First-principles data

At the r2SCAN+rVV10 level, a wurtzite AlN(0001) capacitor with short-circuited W(110) electrodes (12 cation planes thick, bcc W strained to fit the film, abrupt single-domain model) (remark: not checked against measurements) shows an out-of-plane polarisation at the film centre normalised to the bulk value of 101 %.